Simulation summary

* AlBNP (Pmc2$_{1}$), +3% biaxial strain in the (100) plane: r2SCAN meta-GGA calculated smallest direct gap 1.236 eV